Formula; Space group; System; Method; Remark; Step-step interaction coefficient A (energy per unit length A/w², terrace width w) [meV Å]
Ir; #225; ledge along [001] on the (110)-oriented surface, not reconstructed, height of one monolayer; PBEsol; "not checked against measurements; not converged with the slab's thickness or the k-mesh; not resolved from the numerical error"; 371